First-principles data

## gaseous RuCl2(OH)⁺, triplet, cation of: dichloro(hydroxo)ruthenium
PBE0-D3(BJ)//ωB97X-D3(BJ) results
ΔE_elec (quintet − triplet): 0.25 eV

## gaseous TaBr, name: tantalum monobromide
ωB97M-V//ωB97X-D3(BJ) results
remark: a ground state's spin is unsure
ΔE_elec (quintet − triplet): 0.23 eV

## gaseous Ru(MeCp)⁻, triplet, anion of: (methylcyclopentadienyl)ruthenium
r2SCAN-D4//ωB97X-D3(BJ) results
remark: a ground state's spin is unsure
ΔE_elec (quintet − triplet): 0.04 eV

## gaseous Cr(acac)3⁺, triplet, cation of: tris(acetylacetonato)chromium
ωB97M-V//ωB97X-D3(BJ) results
remark: a ground state's spin is unsure; spin-contaminated
ΔE_elec (quintet − triplet): 0.08 eV

## gaseous MoBr(CO)2⁺, triplet, cation of: bromodicarbonylmolybdenum
B2GP-PLYP-D3(BJ)//ωB97X-D3(BJ) results
remark: a ground state's spin is unsure
ΔE_elec (quintet − triplet): 0.30 eV

## gaseous MoCpBr2⁻, triplet, anion of: dibromo(cyclopentadienyl)molybdenum
B2GP-PLYP-D3(BJ)//ωB97X-D3(BJ) results
ΔE_elec (quintet − triplet): 0.32 eV

## gaseous Fe(NO)⁺, triplet, cation of: nitrosyliron
PBE0-D3(BJ)//ωB97X-D3(BJ) results
ΔE_elec (quintet − triplet): 0.64 eV

## gaseous MoOBr⁻, triplet, anion of: bromooxomolybdenum
r2SCAN-D4//ωB97X-D3(BJ) results
remark: a ground state's spin is unsure
ΔE_elec (quintet − triplet): -0.18 eV

## gaseous IrCl(NH2)⁺, triplet, cation of: amidochloroiridium
B2GP-PLYP-D3(BJ)//ωB97X-D3(BJ) results
ΔE_elec (quintet − triplet): 0.62 eV

## gaseous PdO2, name: palladium dioxide
PBE0-D3(BJ)//ωB97X-D3(BJ) results
remark: a ground state's spin is unsure
ΔE_elec (quintet − triplet): 0.14 eV

## gaseous WCl2(NH2)⁻, triplet, anion of: amidodichlorotungsten
ωB97M-V//ωB97X-D3(BJ) results
remark: a ground state's spin is unsure
ΔE_elec (quintet − triplet): 0.04 eV

## gaseous OsOCl⁺, triplet, cation of: chlorooxoosmium
ωB97M-V//ωB97X-D3(BJ) results
remark: a ground state's spin is unsure
ΔE_elec (quintet − triplet): 0.48 eV